1. formation of N(CH3)2* and NH2* from (CH3)2NNH2* on molybdenum (110) precovered with (CH3)3CN at an areal density of 2.9 × 10¹⁴ cm⁻², in-plane cell area 1.75 nm²: harmonic transition-state theory on rev-vdW-DF2 (remark: this method missed its lab check on clean surfaces' barriers; any barrier to entering the layer is left out; may be too fast, as any rise to the separated fragments isn't counted) log10 of the reaction probability per collision from the gas (300 °C, if the layer doesn't block it) -3.7
2. H2O* → OH* + H* on Ru(0001) with 1.9 chd per nm², 1.59 nm² cell, chd: 1,3-cyclohexadiene: harmonic transition-state theory on r²SCAN+rVV10//rev-vdW-DF2 (remark: the same calculation in rev-vdW-DF2 missed its lab check on clean surfaces' barriers; any barrier to entering the layer is left out) log10 of the reaction probability per collision from the gas (300 °C, if the layer doesn't block it) -1.4
3. breakdown of IrH(PF3)4* into IrH(PF3)3* and PF3* on an Ir(111) surface carrying a preadsorbed O layer of 5.0 atoms per nm², in-plane cell area 1.61 nm²: harmonic transition-state theory on rev-vdW-DF2 (remark: this method missed its lab check on clean surfaces' barriers; any barrier to entering the layer is left out; the saddle is mainly another motion than the bond's breaking; may be too fast, as any rise to the separated fragments isn't counted) log10 of the reaction probability per collision from the gas (300 °C, if the layer doesn't block it) -8.7